Crystal & System & Functional & Remark & Theoretical mean energy of the second-lowest minority-spin Ge p level in the gap (above the valence band edge) [eV] & Theoretical bottom of the second-lowest minority-spin Ge p level in the gap (above the valence band edge) [eV] & Theoretical top of the second-lowest minority-spin Ge p level in the gap (above the valence band edge) [eV] & Filling of the second-lowest minority-spin Ge p level in the gap [%] & Share on Ge of the second-lowest minority-spin Ge p level in the gap [%] \\
\hline
cubic BN (F-43m) containing 2.7×10²¹ cm⁻³ substitutional Ge on N sites (3.12% site fraction) & ordered doping, neutral 3m-symmetry centers, lattice parameters constrained to undoped r2SCAN values, excluding spin-orbit coupling & TASK on r²SCAN geometries & not checked against measurements; another form is close in energy, and other methods may prefer it & 3.19 & 2.89 & 3.44 & 0.0 & 37 \\